Calculated properties

* SnGe3 (C2/m), neutral vacant Sn site (next to 4 Ge), supercell of 32 atoms, under tin-rich conditions: WC (remark: doubtful: it includes the strain energy of another functional's geometry) formation energy 2.20 eV
* Nb2Cr3Co (R-3m), neutral Co-on-Nb antisite, 24-atom cell, from the pure elements: TM (remark: doubtful: it includes the strain energy of another functional's geometry) formation energy 0.78 eV
* dicobalt germanide (P4/nmm), neutral B interstitial defect, supercell of 24 atoms, under cobalt-rich conditions: BEEF-vdW (remark: doubtful: it includes the strain energy of another functional's geometry) formation energy 0.95 eV
* HfZrSn2S8 (I-4m2), neutral Hf antisite on the Sn site (site 1 of 2), 24-atom supercell, referenced to the pure elements: r2SCAN meta-GGA formation energy -2.88 eV
* Sc3Pd2NiSn3 (P-62m), neutral Sc self-interstitial, 27-atom supercell, referenced to the pure elements: r2SCAN+SOC (remark: doubtful: it includes the strain energy of another functional's geometry) formation energy 3.53 eV
* Cs3GeF7 (P4/mbm), neutral Cs self-interstitial, 44-atom supercell, referenced to the pure elements: HSE06 hybrid DFT (remark: doubtful: it includes the strain energy of another functional's geometry) formation energy 2.73 eV
* CrNi6Sb (P4/mmm), neutral H interstitial defect, 32-atom supercell, referenced to the pure elements: r2SCAN+rVV10 (remark: doubtful: it includes the strain energy of another functional's geometry) formation energy -0.23 eV
* ZrNb2N3 (R32), neutral vacant Nb site (site 2 of 2), 48-atom supercell, referenced to the pure elements: r2SCAN+SOC (remark: doubtful: it includes the strain energy of another functional's geometry) formation energy 1.05 eV
* Sr2Mg4SnGe3 (P-4m2), neutral Mg vacancy (site 2 of 3), 30-atom cell, from the pure elements: HSE06 hybrid DFT (remark: doubtful: it includes the strain energy of another functional's geometry) formation energy 2.44 eV
* Ba3Fe2O5Te (P4/mmm), neutral Ba self-interstitial, 33-atom supercell, referenced to the pure elements: r2SCAN+rVV10 (remark: not the ground state; doubtful: it includes the strain energy of another functional's geometry) formation energy 2.59 eV
* Nb6VPt (I4/mmm), neutral Nb-on-Pt antisite, 32-atom cell, from the pure elements: HSE06 hybrid DFT (remark: doubtful: it includes the strain energy of another functional's geometry) formation energy 1.44 eV
* LiSrZnF6 (P312), neutral Li self-interstitial, 27-atom supercell, referenced to the pure elements: DFT (PBEsol) formation energy -5.75 eV
* WPt2Ge3 (Pmc2_1), neutral vacant Ge site (next to 2 Ge, 5 Pt and 1 W), 24-atom supercell, referenced to the pure elements: DFT (PBEsol) formation energy 2.58 eV
* Pd2AuAg2In2 (C2/m), neutral Pd-on-Au antisite, 28-atom cell, from the pure elements: PET-OMat-S (machine-learned potential) formation energy -0.35 eV
* Sc3InAl2N6 (P2/m), neutral Al-on-Sc antisite (site 1 of 2), 24-atom cell, from the pure elements: HSE06 hybrid DFT (remark: doubtful: it includes the strain energy of another functional's geometry) formation energy 1.69 eV
* Ni7Ag2 (P-31m), neutral Ni-on-Ag antisite, 27-atom cell, Ni-rich: rVV10 (remark: doubtful: it includes the strain energy of another functional's geometry) formation energy -0.04 eV
* La2FeIr4Ge3 (P-4m2), neutral Ge-on-Ir antisite (site 2 of 3), 30-atom cell, from the pure elements: r2SCAN meta-GGA (remark: not the ground state) formation energy 1.76 eV
* LaBrI2 (P2_1/m), neutral Li interstitial defect, 32-atom supercell, referenced to the pure elements: r2SCAN meta-GGA formation energy -0.12 eV
* Pd3Te8 (R-3), neutral Te-on-Pd antisite, 33-atom cell, Pd-rich: HSE06 hybrid DFT (remark: doubtful: it includes the strain energy of another functional's geometry) formation energy 2.55 eV
* Cd5HgTe6 (P1), neutral Hg antisite on the Te site (site 1 of 6), 24-atom supercell, referenced to the pure elements: HSE06 hybrid DFT formation energy 3.01 eV
* BaMg2As2 (I4/mmm), neutral As vacancy, 45-atom cell, from the pure elements: r2SCAN+D3(BJ)-ATM formation energy 3.72 eV
* Mg2TiIn3S8 (R-3m), neutral vacant S site (next to 3 In and 1 Mg), 28-atom supercell, referenced to the pure elements: r2SCAN meta-GGA formation energy 2.99 eV
* PtPd2Cu9 (P4/mmm), neutral Pt vacancy, 48-atom cell, from the pure elements: HSE06 hybrid DFT (remark: doubtful: it includes the strain energy of another functional's geometry) formation energy 1.81 eV
* In8As3Sb5 (R3m), neutral vacant In site (site 6 of 8), 48-atom supercell, referenced to the pure elements: DFT-LDA (remark: doubtful: it includes the strain energy of another functional's geometry) formation energy 2.53 eV
* Li2CaHfF8 (I-4), neutral H interstitial defect, 24-atom supercell, referenced to the pure elements: DFT-LDA (remark: doubtful: it includes the strain energy of another functional's geometry) formation energy 2.49 eV
* Ga4AlAsSb4 (Cm), neutral vacant Ga site (site 4 of 4), 30-atom supercell, referenced to the pure elements: r2SCAN meta-GGA formation energy 2.63 eV
* Nb3Ni (Pm-3n), neutral vacant Ni site, supercell of 32 atoms, under nickel-rich conditions: SevenNet-l3i5 (machine-learned potential) formation energy 3.06 eV
* Sr2CuO2Cl2 (I4/mmm), neutral Sr vacancy, 35-atom cell, from the pure elements: HSE06 hybrid DFT (remark: doubtful: it includes the strain energy of another functional's geometry) formation energy 7.21 eV
* Y8GaAl2 (P-1), neutral Y self-interstitial, 33-atom supercell, referenced to the pure elements: PET-OMAD-S (machine-learned potential) formation energy 1.62 eV
* Rh3Cu (P-6m2), neutral Rh antisite on the Cu site, supercell of 36 atoms, under copper-rich conditions: HSE06 hybrid DFT (remark: doubtful: it includes the strain energy of another functional's geometry) formation energy -0.06 eV
* KZnSb (P-6m2), neutral vacant Zn site, 24-atom supercell, referenced to the pure elements: DFT (PBEsol) (remark: doubtful) formation energy 1.19 eV
* HfTa2C2 (Immm), neutral vacant Ta site, 35-atom supercell, referenced to the pure elements: r2SCAN+SOC (remark: doubtful: it includes the strain energy of another functional's geometry) formation energy 4.62 eV